First-principles data

- hexagonal ErGa₂ (P6/mmm): LDA total magnetic moment per atom 0.79 Bohr magnetons per atom
- tetragonal La₃Ti₂N₃O₄ (I4̄m2), under uniaxial strain of -1% in the [001] direction: PBEsol average strain perpendicular to the loading direction 0.305 %
- tetragonal W₃MoO₁₂ (P4), (001) in-plane biaxial strain of -3%, no out-of-plane cell relaxation: PW91+U (remark: doubtful) conduction-band effective mass 0.31 mₑ
- Pb10S9Se (C2/m), +4.5% uniaxial strain along [001]: r²SCAN average volume per atom 27.4 Å³ per atom